hexagonal AuSn(101̄1) deposited on hexagonal BeO(101̄0) / r2SCAN+rVV10 with HSE06 band edges (remark: this method failed a lab check: a barrier's change between two metals on one substrate) / n-type barrier height: 5.28 eV / p-type barrier height: 4.31 eV